Relaxed structures from a DFT study of the aqueous cleavage of the Ge-N bond of Ge(OH)3-NHGeH3 (a cluster model of germanium oxynitride) by H2O2 (keeping its O-O bond); 3 further explicit waters

They can include metastable forms and fragments. Learned potentials proposed many of the starting structures.

The reactants' complex (2 Ge, 15 H, 1 N and 8 O atoms, singlet), relaxed in B3LYP-D4 in a continuum of water:
26
pbc="F F F"
O 0.406 2.201 0.432
Ge 0.12 1.197 -1
O -0.241 2.312 -2.346
O -1.417 0.286 -0.904
N 1.479 -0.009 -1.248
Ge 1.812 -0.838 -2.919
O -0.652 -2.116 0.345
O 0.789 -2.195 0.346
O -1.198 -0.785 2.609
O 1.134 0.668 2.546
O -2.861 0.958 1.374
H 0.701 1.655 1.211
H 0.476 2.948 -2.498
H -0.852 -1.72 1.24
H 2.347 0.353 -0.84
H 0.452 -1.365 -3.394
H 2.398 0.179 -3.915
H 2.807 -1.971 -2.631
H -1.234 -0.627 -0.576
H 1.055 -1.393 -0.198
H -1.898 -0.161 2.278
H -1.556 -1.208 3.405
H 0.33 0.104 2.651
H 1.829 0.057 2.259
H -3.782 0.674 1.274
H -2.443 0.795 0.495

The products' complex (2 Ge, 15 H, 1 N and 8 O atoms, singlet), relaxed in B3LYP-D4 in a continuum of water:
26
pbc="F F F"
O -0.92 1.308 -1.283
Ge 0.748 0.806 -0.724
O 1.16 -0.05 0.839
O 0.886 2.472 0.079
N -1.267 -0.07 2.312
Ge -2.095 -1.739 1.729
O 0.33 -0.896 -1.568
O 1.136 -1.991 -1.058
O 2.134 1.036 -1.895
O 3.377 -1.302 -2.438
O -2.514 2.031 0.834
H -1.357 0.572 -1.741
H 3.338 -1.482 -3.39
H 1.654 2.498 0.669
H -1.79 0.746 1.924
H -1.122 -2.824 2.187
H -2.192 -1.58 0.214
H -3.445 -1.765 2.446
H -3.433 1.831 0.598
H -1.987 1.806 0.027
H 3.034 -0.379 -2.333
H 1.976 -1.902 -1.582
H -0.298 -0.019 1.925
H -1.225 0.013 3.333
H 2.593 1.873 -1.719
H 1.277 -0.994 0.613

An intermediate (2 Ge, 15 H, 1 N and 8 O atoms, singlet), relaxed in B3LYP-D4 in a continuum of water:
26
pbc="F F F"
O 1.635 1.766 0.874
Ge 0.251 0.606 0.766
O -1.49 1.104 0.817
O 0.65 -1.145 0.822
N 0.188 0.624 2.798
Ge -0.568 2.169 3.694
O 1.432 0.674 -1.807
O 0.14 0.76 -1.159
O -1.826 -0.451 -2.546
O -0.648 -2.809 -3.196
O 1.46 -2.028 -1.7
H 1.998 1.907 -0.016
H -1.847 1.254 -0.073
H 0.893 -1.505 -0.06
H 1.146 0.48 3.133
H -0.242 3.372 2.809
H -2.065 1.877 3.804
H 0.129 2.229 5.058
H 1.564 -0.308 -1.879
H -0.334 -0.206 3.101
H -2.035 0.126 -3.296
H -1.091 0.009 -2.06
H -1.158 -1.979 -3.005
H -1.165 -3.523 -2.794
H 0.741 -2.416 -2.266
H 2.243 -2.585 -1.821

An intermediate (2 Ge, 15 H, 1 N and 8 O atoms, singlet), relaxed in B3LYP-D4 in a continuum of water:
26
pbc="F F F"
O -0.139 -1.174 -0.212
Ge -1.226 0.251 -0.306
O -2.927 0.132 0.308
O -0.765 1.705 -1.286
N -1.932 -0.53 -2.064
Ge -0.659 -1.2 -3.359
O 1 -1.556 2.326
O 0.241 -0.705 3.211
O -0.528 0.983 1.314
O 3.283 -0.182 2.228
O 2.029 1.874 0.97
H 0.295 -1.274 0.665
H 2.922 0.592 1.72
H -0.3 2.35 -0.73
H -2.515 0.186 -2.511
H -1.351 -1.07 -4.722
H 0.579 -0.311 -3.243
H -0.404 -2.655 -2.964
H -1.045 1.74 1.63
H 2.178 1.894 0.013
H 3.947 -0.584 1.647
H -0.123 -0.023 2.571
H -2.574 -1.294 -1.827
H 1.898 -1.109 2.305
H 1.091 1.569 1.074
H -2.976 0.392 1.241

An intermediate (2 Ge, 15 H, 1 N and 8 O atoms, singlet), relaxed in B3LYP-D4 in a continuum of water:
26
pbc="F F F"
O 1.699 2.248 -0.229
Ge 0.795 0.64 -0.11
O 1.985 -0.301 -1.228
O -0.475 1.454 0.954
N 1.849 -0.025 1.484
Ge 1.247 -1.625 2.393
O -0.336 -0.94 -0.082
O -0.012 -1.936 -1.088
O -0.253 1.183 -1.863
O -3.015 -0.935 0.021
O -2.879 1.157 -1.696
H 2.555 2.114 -0.661
H -3.051 0.403 -1.072
H -1.295 0.942 0.997
H 2.82 -0.166 1.184
H -0.183 -1.345 2.852
H 2.213 -1.774 3.579
H 1.39 -2.77 1.393
H 0.012 2.079 -2.128
H -3.218 1.945 -1.244
H -3.355 -1.762 -0.353
H 0.881 -1.607 -1.376
H 1.881 0.742 2.164
H -2.024 -1.02 0.001
H -1.26 1.199 -1.782
H 2.029 0.101 -2.108
